ordered Ga0.125Al0.875N (Cm), Ni interstitial defect, alloy with ordered site occupancies
functional: r²SCAN
remark: a lower state may be missing
local moment on the Ni atom (charge +1, in its PAW sphere): 0.77 μB
local moment on the Ni atom (charge -1, in its PAW sphere): 0.00 μB